At the r²SCAN+rVV10 level, AgAuO4Sc2 in P2/m, no. 10 shows a volume per atom of 13.6 A^3/atom.